Computed values

Crystal  System  Functional  Remark  G(product complex) − G(separated reactants) at 25 °C [kJ/mol]
aqueous-phase silicon–nitrogen bond hydrolysis assisted by H3PO4 in silicon nitride modeled as the Si(NH2)3-NHSi(OH)3 cluster  3 further explicit waters, etchant at 1 mol/L, associative path  ωB97M-V/C-PCM//B3LYP-D4  this method missed its lab check  -92.6
the aqueous cleavage of the Si-O bond of Si(NH2)(OH)2-OSiH3 (a cluster model of silicon oxynitride) by water (helped by H3PO4)  3 further explicit waters, etchant at 1 mol/L, associative path  PBE0-D3(BJ)/SMD//B3LYP-D4  this method missed its lab check  11.1
the aqueous cleavage of the In-P bond of InCl2(H2O)-PH2 (a cluster model of InP) by HF  3 further explicit waters, etchant at 1 mol/L, a path on which the metal first binds the new group  ωB97M-V/C-PCM//B3LYP-D4  this method missed its lab check; includes the metal's uptake of water; the metal may hold too few waters  -9.7
the aqueous cleavage of the In-As bond of In(OH)2(H2O)-AsH2 (a cluster model of InAs) by HBr  3 further explicit waters, etchant at 1 mol/L, its parts already together, a path on which the metal first binds the new group  LC-ωPBE-D3(BJ)/SMD//B3LYP-D4  this method missed its lab check; includes the metal's uptake of water; the metal may hold too few waters  -23.8